Calculated properties

With non-spin-polarized r2SCAN+rVV10//rev-vdW-DF2 in VASP, we obtain for the reaction CHCCHCC* → CCCHCC* + H* on ScSi(010) (remark: the same calculation in rev-vdW-DF2 missed its lab check; these minima needn't be the lowest) a forward activation energy from the local minimum immediately preceding the transition state of 0.990 eV and a transition-state energy relative to the local minimum just after it on the reaction path of 0.194 eV.